Simulation summary

compound & symmetry & system & method & remark & result \\
\hline
orthorhombic Ge1 Si3 W2 & Amm2 & - & PET-OMAD-S (machine-learned potential) & - & heat of formation -0.3 eV per atom \\
ScAlO3 & R3c & Pb substituting for Al, 12.5% Pb & PBE0 & doubtful & theoretical max. energy gap near E$_F$ 2.468 eV \\
rhombohedral C1 Hf1 Se1 Zr1 & R3m & P atom occupying a Se lattice site (PSe), under -2.4% of biaxial strain in the (0001) plane, 14.3% P & PBEsol & - & density of states N(E) averaged over approximately E$_F$ ± 0.4 eV 0.287 states/eV per atom \\
monoclinic Hf3 N4 Nb1(100) surface & C2/m & 5.2 Å film & PBE & - & avg. NN distance r$_{NN}$ 2.105 Å; slab thickness between the outermost nuclei 4.705 Å; minimum nearest-neighbour distance 2.020 Å \\
hexagonal S4 Ti3(0001) surface & P6$_3$/m & 5.0 Å film & PBE & - & theoretical VBM–CBM gap 0.0 eV \\
monoclinic Fe1 S2 Se2 Ti2(001) surface & C2/m & 10.5 Å film & PBEsol & doubtful & E$_{surf}$ 1.4 J/m² \\
trigonal Al1 Ga1 P2(11$\bar{2}$0) surface & P3m1 & 5.8 Å film & PBE & - & ionization energy 5.7 eV \\
D0a TaNi$_3$(100) surface & - & 6.3 Å film & vdW-DF-cx & - & work function 4.5 eV \\
zincblende InSb & - & Si atom occupying an In lattice site (SiIn), 1 in 16 & PBEsol & - & unit cell dimension a 6.507 Å; mean dopant–neighbour distance over the 4 closest atoms 2.642 Å; relative change in volume per atom -0.858 % \\
orthorhombic Co2 Fe1 Pt1(110) surface & Pmmm & 8.4 Å film & MACE-MPA-0 (machine-learned potential) & - & E$_{surf}$ 1.8 J/m² \\
K4Ag2NbVS8 & F222 & - & MS2 & - & m$_e$* 4.48 m_0 \\
monoclinic Nb1 O5 V1 & Cc & N atom occupying an O lattice site (N$_{\mathrm{O}}$) (site 5 of 5), 10% N & PBE & doubtful & maximum spin magnetic moment on a single atom 0.487 μB \\
rocksalt SrS(001) surface & - & 17.9 Å film & PW91 & doubtful: it includes the strain energy of another functional's geometry & E$_{surf}$ 0.4 J/m² \\
monoclinic Hf1 O4 Zr1 & P2$_1$ & - & AM05 & - & heat of formation -3.5 eV per atom \\
monoclinic Ga1 In1 Se2 & Cm & - & PET-OMAD-S+D3(BJ) (machine-learned potential) & - & V/N 25 Å3/atom \\
tetragonal Al2 Ga1 In1 N4(100) surface & I$\bar{4}$ & 9.1 Å film & PBE & - & electron affinity 4.3 eV \\